Simulation summary

According to ωB97M-V/SMD//B3LYP-D4 with no outer waters, the [Ti(C$_7$H$_5$O$_3$)(OH)(H$_2$O)$_3$]²⁺ complex in water (distorted octahedral, singlet, ligand bound by 1 carboxyl O and 1 phenolic O, protonated at carboxyl O; ligand, in any protonation state: salicylate) has an intrinsic atomic orbital charge on Ti of 1.53 e, an intrinsic atomic orbital charge on the salicylate ligand of -0.08 e, an intrinsic atomic orbital charge on the hydroxide ligand of -0.19 e, a mean intrinsic atomic orbital charge per water ligand of 0.25 e and an intrinsic atomic orbital charge on the most positive H of 0.457 e.